compound; space group; system; theory; surface energy [J/m²]
Co2NiAl3; P3m1; (11-20) surface, 6.7 Å film; GGA-PBEsol; 1.77